First-principles data

Q: What does rev-vdW-DF2 give for Ta(N(CH3)2)4 adsorbed on Al-terminated Al3Ta(110)?
A: The total net Bader charge summed over the adsorbate atoms is -0.88 e, the work function shift on adsorption at 1 adsorbate per 1.86 nm² is -0.94 eV and the highest unscaled harmonic adsorbate frequency ω_max is 3043 cm-1.